r2SCAN predicts that the ThCr2Si2-type SmCo2Si2(1 1 6) surface (non-spin-polarized) has a surface energy of 1.93 J/m2.
r2SCAN predicts that the Zn2SnSiP4(1 2 1) surface (space group I-4, tetragonal) has a surface energy of 0.94 J/m2.
r2SCAN predicts that the Ag15CuTa15NbO48(0 1 0) surface (space group P1, triclinic) has a surface energy of 1.10 J/m2.
r2SCAN predicts that the ThGe(1 0 2) surface (space group I4_1md, tetragonal) has a surface energy of 0.80 J/m2.
r2SCAN gives the half-Heusler TiCoSn(3 3 1) surface a surface energy of 1.57 J/m2.
r2SCAN predicts that the Zn8(NH2)3(OH)2F11(0 0 1) surface (space group Pm, monoclinic) has a surface energy of 0.21 J/m2.
r2SCAN gives the (213) surface of FeCoAl2 (space group I4/mmm) a surface energy of 2.33 J/m2.
r2SCAN gives the CaAuH(1 0 1) surface (space group Cmcm, orthorhombic) a surface energy of 0.57 J/m2.
r2SCAN+rVV10 gives the YAgTe2(0 0 1) surface (space group P-42_1m, tetragonal) a surface energy of 0.51 J/m2.
r2SCAN+rVV10 predicts that the (114) surface of Ac6AgS4 (space group I4/mmm) has a surface energy of 0.87 J/m2.
r2SCAN gives the delafossite AuAlO2(01-12) surface (space group R-3m, rhombohedral) a surface energy of 1.01 J/m2.
r2SCAN gives the Zr2WOs3(12-32) surface (space group R-3m, rhombohedral) a surface energy of 2.88 J/m2.
r2SCAN gives the B2CS(1 1 2) surface (space group I-42d, tetragonal) (remark: may be polar) a surface energy of 1.93 J/m2.
r2SCAN predicts that the YZr2(10-11) surface (space group P6/mmm, hexagonal) has a surface energy of 1.50 J/m2.
r2SCAN+rVV10 predicts that the NbS3-HP(1 0 -1) surface (space group P2_1/m, monoclinic) has a surface energy of 0.20 J/m2.
r2SCAN predicts that the Ba2Cu3Ag(1 1 0) surface (space group Imm2, orthorhombic) has a surface energy of 0.61 J/m2.
r2SCAN gives the Bi2MgTiO6(01-15) surface (space group R3, rhombohedral) a surface energy of 0.93 J/m2.
r2SCAN+D4 predicts that the ScTe3(0001) surface (space group P-3m1, trigonal) has a surface energy of 0.11 J/m2.
r2SCAN predicts that the K3W2Si2N8(2 0 1) surface (space group P-4, tetragonal) has a surface energy of 1.07 J/m2.
r2SCAN predicts that the (12-38) surface of Cu6GaGe (space group R-3m) has a surface energy of 1.22 J/m2.
r2SCAN gives the ScFeSi(1 0 2) surface (space group Pnma, orthorhombic) a surface energy of 1.90 J/m2.
r2SCAN gives the Pt7Ge(2 1 1) surface (space group Fm-3m, cubic) a surface energy of 1.64 J/m2.
r2SCAN gives the (110) surface of Cs2Cu2ThS4 (space group Pbam) a surface energy of 0.21 J/m2.
r2SCAN predicts that the CaRe2O8(1 2 3) surface (space group I-4, tetragonal) (remark: perhaps lowered by a distortion) has a surface energy of 0.24 J/m2.